First-principles data

- Ti5O2 (space group C2/c): r2SCAN abs. cross section per particle volume (small sphere in water, 400–700 nm) 13 μm²/μm³, abs. cross section per particle volume (small sphere in water, 700–1350 nm) 4.7 μm²/μm³
- Mg6Pd5Au (space group Cmmm): r2SCAN abs. cross section per particle volume (small sphere in water, 400–700 nm) 30 μm²/μm³, abs. cross section per particle volume (small sphere in water, 700–1350 nm) 1.8 μm²/μm³
- MgAg2Au9 (space group P4/mmm): r2SCAN abs. cross section per particle volume (small sphere in water, 400–700 nm) 31 μm²/μm³, abs. cross section per particle volume (small sphere in water, 700–1350 nm) 1.1 μm²/μm³
- CaLa2Cu2Zn2Si4 (space group Immm): r2SCAN abs. cross section per particle volume (small sphere in water, 400–700 nm) 13 μm²/μm³, abs. cross section per particle volume (small sphere in water, 700–1350 nm) 5.4 μm²/μm³
- MgAgZnGa2 (space group Cmcm): r2SCAN abs. cross section per particle volume (small sphere in water, 400–700 nm) 8.4 μm²/μm³, abs. cross section per particle volume (small sphere in water, 700–1350 nm) 1.9 μm²/μm³
- Cu2AuZn (space group Pmm2): r2SCAN abs. cross section per particle volume (small sphere in water, 400–700 nm) 28 μm²/μm³, abs. cross section per particle volume (small sphere in water, 700–1350 nm) 1.0 μm²/μm³
- BaNi2Cu (space group R-3m): r2SCAN abs. cross section per particle volume (small sphere in water, 400–700 nm) 21 μm²/μm³, abs. cross section per particle volume (small sphere in water, 700–1350 nm) 5.5 μm²/μm³
- Ti4Mn3Pt (space group Pmmm): r2SCAN abs. cross section per particle volume (small sphere in water, 400–700 nm) 9.9 μm²/μm³, abs. cross section per particle volume (small sphere in water, 700–1350 nm) 4.0 μm²/μm³